Computed values

SrGe in contact with Ge (100) by DFT-r2SCAN -> interface energy 0.326 J/m²
Ir in contact with In2AsP (110) by DFT-r2SCAN -> interface energy 0.811 J/m²
Tl in contact with AlGaSb2 (001) by DFT-r2SCAN -> interface energy 0.470 J/m²
Mo in contact with BeTe (001) by DFT-r2SCAN -> interface energy 1.80 J/m²
In in contact with ZnS (001) by DFT-r2SCAN -> interface energy -0.00522 J/m²
Ga in contact with BeTe (001) by DFT-r2SCAN -> interface energy 0.582 J/m²
Os in contact with AlSb (001) by DFT-r2SCAN -> interface energy 1.53 J/m²
CoSi in contact with InAs (100) by DFT-r2SCAN -> interface energy 1.60 J/m²
Rh in contact with Cd2SeTe (001) by DFT-r2SCAN -> interface energy 0.796 J/m²
IrGe in contact with InGaAs2 (110) by DFT-r2SCAN -> interface energy 0.815 J/m²
Y3Si5 on BeTe(110) by DFT-r2SCAN -> interface energy -0.242 J/m²
Sn in contact with InGaAs2 (001) by DFT-r2SCAN -> interface energy 0.455 J/m²